DFT results

| Compound | Space group | System | Theory | Remark | Result |
|---|---|---|---|---|---|
| amorphous In-Ga-O with In:Ga = 1:5 | - | O atom (bonded to 3 Ga; 2.85 Å from the defect) at an O vacancy (charge +2; the missing O was bonded to 3 Ga; nearest metals Ga at 2.0 Å, Ga at 2.1 Å, Ga at 2.5 Å, In at 3.0 Å and Ga at 3.3 Å) | r²SCAN | not checked against measurements; a learned potential made the glass; without the cell's charged background, about 0.2 eV higher per unit of positive charge; with the core hole its sign may differ | O 1s binding energy shift in the initial-state approximation, relative to the O mean in the pristine film 0.67 eV; change in the atom's initial-state O 1s binding energy on introducing the defect 0.16 eV |
| o-HfO$_2$ | Pca2$_1$ | H$_\text{i}$ center, most stable configuration of each charge state | HSE | not checked against measurements | lowest principal elastic dipole moment at charge +1 and E$_F$ = E$_v$ (positive sign: defect expands the lattice) -1.8 eV; elastic dipole P$_{mid}$ (intermediate eigenvalue, positive for outward expansion of the crystal), charge +1, E$_F$ = VBM 3.6 eV; maximum principal elastic dipole, charge +1, E$_F$ − E$_{VBM}$ = 0 (positive for expansion) 5.3 eV |
| SiO$_2$(0001) (α-quartz, 9.7 geminal SiOH/nm²) | - | etch step (*O)SiF3 + COF2(g) → *OCOF + SiF4(g) (COF2 breaking the last Si-O back bond; once the site has reacted with 1 HF), 1.44 nm² supercell | transition-state theory on HSE06-D3(BJ)//r2SCAN+rVV10 with a ωB97M-V cluster correction | r2SCAN+rVV10 missed its lab check on barriers | log10 of the elementary-step rate per free surface site in s⁻¹ from the gas at p = 1 Torr and T = 25 °C -47.7; log10 of the elementary-step rate per free surface site in s⁻¹ from the gas at p = 1 Torr and T = 250 °C -27.7; log10 of the elementary-step rate per free surface site in s⁻¹ from the gas at p = 1 Torr and T = 600 °C -16.8; log10 of the rate constant in s⁻¹ for reaction from the adsorbed state at 25 °C -39.8; log10 of the rate constant in s⁻¹ for reaction from the adsorbed state at 250 °C -18.5 |
| amorphous InGaZnO$_4$ (a-InGaZnO$_4$) | - | In atom (neighbours O at 2.13, 2.24, 2.27, 2.28 and 2.43 Å; nearest metal Ga at 2.98 Å; 2.12 Å from the defect) with the most spin in its sphere at an O vacancy (charge +1; the missing O was bonded to 1 In, 1 Ga and 1 Zn; nearest metals Ga at 1.8 Å, In at 2.1 Å, Zn at 2.7 Å, Zn at 3.0 Å and Ga at 3.4 Å) | HSE06 on r2SCAN geometries | a learned potential made the glass; this form is never the stable one in HSE06 | s contribution to the local spin moment in the PAW sphere 0.099 electrons; l = 1 projected spin population in the atom's PAW augmentation sphere 0.060 electrons; d-projected spin population within the atomic PAW sphere 0.011 electrons |
| planar-constrained hexagonal h-GaN with 8.33% of the cations replaced by Zn and 8.33% by Hf | - | relaxed lattice parameters and positions (zero stress), one Ga$_{40}$Zn$_4$Hf$_4$N$_{48}$ SQS, no configurational averaging | r2SCAN+rVV10 | - | effective coordination number around N 3.6; mean bond length of nitrogen atoms 1.963 Å |
| t-ZrO$_2$ (001) slab in vacuum (P42/nmc, 6 cation layers) | - | indexed with a = 3.6 Å, b = 3.6 Å, c = 5.2 Å, clean slab biaxially strained by +3%, symmetry fixed | r2SCAN+rVV10 | the same calculation in HSE06 missed its lab check; keeps its phase only while its symmetry is held; the k-mesh can miss a band edge | mean bulk-based ionization potential (IP) of the top and bottom surfaces 7.68 eV |
| Cu | Fm$\bar{3}$m | solute Ag on the (111) surface, unreconstructed stepped (332) slab, type-B close-packed step edge with a triangular microfacet, terraces 11.7 Å across, 7.6 Å of step per Ag impurity, with Ag on an outermost-layer Cu site at the centre of the terrace taken as zero | RPBE on rescaled PBEsol geometries | not checked against measurements | site energy for substitution of a step-edge Cu atom -0.18 eV; site energy E$_{site}$ of an impurity substituting for an outermost-layer Cu atom at the bottom of the step 0.27 eV; site energy E$_{site}$ as an adatom attached to the step edge (bulk reference for the extra host Cu atom) -0.08 eV; site energy of the solute adsorbed on the terrace, with a bulk reservoir for the extra copper atom 0.25 eV |
| clean (0001) facet of Ru | - | (cyclopentadienyl)tris(dimethylamido)hafnium adsorbed on a full inhibitor layer of benzenethiol (bound by PhSH → C6H5* + S* + ½ H2; 1.9 per nm²), less one molecule per cell,, 1.57 nm² surface unit cell | transition-state theory on optB88-vdW//r2SCAN+rVV10 | not checked against measurements; with estimated vibrations | activation energy of non-dissociative desorption at 250 °C (Arrhenius) 1.92 eV; 150 °C rate constant for desorption as the intact molecule, as log10(k/s⁻¹) 0.9; 250 °C rate constant for desorption as the intact molecule, as log10(k/s⁻¹) 5.3; 350 °C rate constant for desorption as the intact molecule, as log10(k/s⁻¹) 8.3 |
| tetragonal BaTiO$_3$ | - | N$_\text{O}$ center, 2c site, 2-fold coordinated by titanium, average site–Ti distance 1.99 Å | r2SCAN with HSE06 band edges | the perfect host is probably unstable at 0 K; a further charge may be stable; this method missed its lab check | q$_{max}$ (stable charge states) 5 e; lowest stable net charge -1 e |
| amorphous Al2O3 with 7.2 OH per nm² | - | reaction O-H* + Hf(MeCp)2Me2 → O-Hf(MeCp)2Me* + CH4 (Hf(MeCp)2Me2 = dimethylbis(methylcyclopentadienyl)hafnium), 2.22 nm² cell | ωB97M-V//r2SCAN+rVV10 | r2SCAN+rVV10 missed its lab check on barriers; one patch of a glass that a learned potential made; the slab has a lower form | transition-state level, with the zero of energy at the separated reactants -0.70 eV |
| reaction Ti(N(CH3)2)2(Cp)* → Ti(N(CH3)2)(Cp)* + N(CH3)2* on Al-terminated γ-TiAl(110) | - | - | optB88-vdW//rev-vdW-DF2 | this method puts whole depositions too far uphill | surface reaction energy ΔE, each adsorbate in its own cell -0.28 eV |
| gas-phase ion-pair formation e⁻ + AuMe(PH3) → Au(PH3)⁺ + CH3⁻ + e⁻ | - | - | r2SCAN-D4//ωB97X-D3(BJ) | not checked against measurements | thermodynamic threshold energy at 0 K 9.90 eV |
| H-covered Si(001)-2×1 | - | reaction H* + H* → H2(g) (recombinative desorption; both atoms leave one Ge atom) with both atoms from the first of two neighbouring top atoms that aren't dimerised (GeH-H and GeH-H), 2.36 nm² cell | ωB97M-V//r2SCAN+rVV10 | r2SCAN+rVV10 missed its lab check on barriers | activation barrier 1.80 eV; reverse reaction barrier relative to the adsorbed product state 0.52 eV |
| NH2NH adsorbed on W(110) | - | - | rev-vdW-DF2 | this method missed its lab check | E$_{form}$ using NH$_3$ gas and H$_2$ gas as references -0.55 eV |
| Si substituting for Mo at the Σ9 (114)[1-10] symmetric tilt grain boundary in bcc Mo | - | 1 Si atom per 0.21 nm² of GB, loaded normal to the GB at 0 K, lateral dimensions fixed, 36-site bicrystal, minimum width 4.5 Å, GB spacing 14 Å, strain relative to the clean bicrystal length, tension positive | RPBE | - | normal stress at 0% elongation 6.5 GPa; normal stress at 3% elongation 13.8 GPa; normal stress at 6% elongation 19.3 GPa; normal stress at 9% elongation 22.9 GPa; normal stress at 10.5% elongation 23.6 GPa |
| HfO$_2$:Mg (Pca2₁, 6.25% cation-site substitution, 3.12% of O sites vacant for charge balance) | - | (111) film, 0% biaxial strain, one Hf$_{30}$Mg$_2$O$_{62}$ SQS | r2SCAN+rVV10 | not checked against measurements | orientationally averaged static dielectric constant, clamped cell 20.6; ε$_⊥$ (static, normal to the film plane, fixed strain) 21.1; average high-frequency dielectric constant ε$_∞$ 4.59; low-frequency dielectric constant along [100], the long axis, at constant strain 18.2; low-frequency dielectric constant along [010], clamped cell 21.5; ε$_c$ at fixed strain (static, polar axis) 22.1 |
| bulk solid Zr(NO$_3$)$_4$ | - | hypothetical P21/c molecular crystal with 4 formula units in the primitive cell, packing taken from the Ti analog | PBE0-D4//rev-vdW-DF2 | the same calculation in rev-vdW-DF2 missed its lab check on differences between like compounds | electronic sublimation energy (no vibrational corrections) 74.2 kJ mol⁻¹; ΔH$_{subl}$ at T = 298 K 68.8 kJ mol⁻¹; D4 London dispersion contribution to the sublimation energy (no vibrations) 77.1 kJ mol⁻¹ |
| a free-standing (101) film of 6 cation layers cut from tetragonal (P42/nmc) HfO2 | - | indexed on a 3.6 × 3.6 × 5.2 Å cell, bare, doped with 1 Si for Hf per 45 Å² cell, dopants in the second cation layer | LDA on r2SCAN+rVV10 geometries | not checked against measurements | reaction energy for Si doping from alpha-cristobalite, expelling monoclinic-phase HfO$_2$ 0.591 eV per Si; change in E$_{vac}$(dopant side) − E$_{vac}$(far side) due to doping 0.16 eV |
| LiRhSn4 | I4/mcm | r2SCAN structure | PBEsol + Boltzmann transport with a constant mean free path | not checked against measurements | orbital MR (B ⊥ I, Bλ = 100 T nm, three-axis average) 5.7 %; orbital MR (B ⊥ I, Bλ = 1000 T nm, three-axis average) 150 %; orbital LMR at B × MFP = 100 T nm (mean of three axes) 2.7 %; orbital LMR at B × MFP = 1000 T nm (mean of three axes) 30 % |
| B-Ta$_2$O$_5$ | C2/c | Bi$_\text{Ta}$ center | HSE | spin-orbit coupling matters here, and is left out; the carriers may be the host's own; a charge may not be stable; the host's gap is unsure | trap level E$_t$ − E$_v$ (2+/+) 0.36 eV; trap depth E$_c$ − E$_t$ (2+/+) 4.40 eV |
| cleavage of hydrogen from surface-bound CH$_2$CHCH, with CHCHCH and H both staying adsorbed, on RuAl(100) terminated by aluminum | - | - | optB88-vdW//rev-vdW-DF2 | not checked against measurements | surface reaction energy ΔE, each adsorbate in its own cell 0.03 eV |
| Ge-Ge bond cleavage in GeH$_2$(OH)-GeH$_3$ (a cluster model of germanium) by OH⁻ in aqueous solution | - | associative pathway, 3 additional explicit waters, etchant concentration 1 mol/L | ωB97M-V/C-PCM//B3LYP-D4 | this method missed its lab check | Gibbs free energy change from the separated reactants to the product complex at 25 °C 17.3 kJ mol⁻¹ |
| the Al-terminated θ-CuAl2(110) / about 10 Å of melt-quenched TaN / Al-terminated θ-CuAl2(110) junction | - | the lowest in energy of 3 small samples, listed from the bottom up, close-packed rows parallel | r²SCAN | this method missed its lab check; a learned potential made the glass; it has moments that may be an artifact | lowest unrelaxed work of separation among the cuts 2.49 J/m^2; relaxed work of separation at the weakest rigid cut 2.33 J/m^2; rigid work of separation (between the lower CuAl2 and the TaN) 3.37 J/m²; rigid work of separation (between the TaN and the upper CuAl2) 3.81 J/m² |
| gaseous AlCCl2H3O in the saturated vapor over solid Al3(OMe)3Cl6 | - | molecular crystal, space group P21/c, Z = 4 in the primitive cell | rev-vdW-DF2 | this method missed its lab check on differences between like compounds; melting and decomposition are ignored; this method overstates metal-organics' vapor pressures, on average over tenfold; this functional's sublimation energies depend on the pseudopotentials | vapour-phase mole fraction at the temperature where the vapour pressure reaches 1 Torr 1e-11 |
| fourth transition state in the aqueous cleavage of the Si-N bond of Si(OH)-NH at a corner of the cage Si4(NH)6, whose other corners bear H (a cluster model of silicon nitride) by water (helped by H3PO4) | - | 3 further explicit waters, etchant at 1 mol/L, associative path; at this point: 2 H transfers | ωB97M-V/SMD//B3LYP-D4 | - | Wiberg bond index of the Si–N bond to the leaving group 0.40; q$_{IAO}$(central Si) 1.73 e; leaving N atom charge (IAO) -0.94 e |